| Compound | Case | Method | Remark | Result |
|---|---|---|---|---|
| freestanding (011)-oriented monoclinic ZrO2 (P21/c) thin film with a thickness of 8 cation layers | NH-for-O exchange at a coverage of 1 per 38 Å² on each surface | r2SCAN+rVV10 | not checked against measurements | effective coordination number (ECN) in cation layer 1 from the surface, top and bottom averaged 5.3; effective coordination number (ECN) in cation layer 2 from the surface, top and bottom averaged 6.2; effective coordination number (ECN) in cation layer 3 from the surface, top and bottom averaged 6.8; effective coordination number (ECN) in cation layer 4 from the surface, top and bottom averaged 6.8 |
| freestanding (001)-oriented monoclinic HfO2 (P21/c) thin film with a thickness of 6 cation layers | H2O adsorbed on both faces, 1 per 26 Å² on each | r2SCAN+rVV10 | not checked against measurements | effective coordination number (ECN) in cation layer 1 from the surface, top and bottom averaged 6.2; effective coordination number (ECN) in cation layer 2 from the surface, top and bottom averaged 6.7; effective coordination number (ECN) in cation layer 3 from the surface, top and bottom averaged 6.7 |
| free-standing Hf0.5Zr0.5O2 slab (parent phase: polar orthorhombic Pca21, orientation: (111), cation layers: 5) | polar c axis, alternating Hf/Zr planes, 1 × (O → 2 Cl) per 45 Å² surface cell on each side | r2SCAN+rVV10 | not checked against measurements; it may have no barrier to the lower form; only metastable | effective coordination number (ECoN) of cation layer 1 from the positive polar face 6.1; effective coordination number (ECoN) of cation layer 2 from the positive polar face 6.5; effective coordination number (ECoN) of cation layer 3 from the positive polar face 6.6; effective coordination number (ECoN) of cation layer 4 from the positive polar face 6.4; effective coordination number (ECoN) of cation layer 5 from the positive polar face 5.7 |